Computed values

InGaZnO4 in P2/m, Zn on In's site, Ga and Zn ordered in rows, charge 0, spin 1/2, on the In site with 6 O at a mean 2.19 Å, about C2h symmetry, nucleus: Zn with 4 O at 1.97 to 2.00 Å, 2.0 Å from the atom with the most spin, mean of 4 alike by r2SCAN on HSE06 geometries (remark: the isotropic part lacks core polarization) => isotropic hyperfine coupling constant of ⁶⁷Zn -10.2 MHz, axial component (A∥ − A_iso)/2 of the ⁶⁷Zn hyperfine tensor 2.12 MHz